First-principles data

- monoclinic Ge2Bi2Te5 [Cm], biaxially strained by -2.4% in the (001) plane: HSE06@PBE (remark: doubtful: the k-points may have missed a band edge, or a crossing of bands) theoretical band gap 0.5 eV
- Sr4V3O10 [I4/mmm], +1% biaxial strain in the (001) plane, other dimensions held: PBE theoretical band gap 0.0 eV
- orthorhombic NaBS2 [Pmc2_1]: PBEsol theoretical band gap 0.4 eV
- trigonal Mg3SeTe2 [P3m1]: SCAN theoretical band gap 2.4 eV
- monoclinic MoWSi4 [P2], biaxially strained by +1.5% in the (100) plane: PBE0 (remark: doubtful: the step to a band edge, which was taken from another method's bands, may not hold here) theoretical band gap 1.0 eV
- Os4GeSi3 [R3]: HSE06@PBE theoretical band gap 0.9 eV
- tetragonal TaLuO4 [P-4m2]: LAK theoretical band gap 2.7 eV
- trigonal PbSiP2 [P3m1]: B3PW91 theoretical band gap 1.1 eV
- delafossite TaAgN2, biaxially strained by +2% in the (0001) plane: HSE06@PBE theoretical band gap 2.0 eV
- tetragonal TiZrMg2O6 [P4/mmm]: r2SCAN theoretical band gap 1.3 eV
- MgAl2O4 [R3m]: PBEsol theoretical band gap 4.5 eV
- monoclinic HgCd6PbSe8 [Pm], biaxially strained by +1.5% in the (001) plane: GLLB-SC theoretical band gap 0.7 eV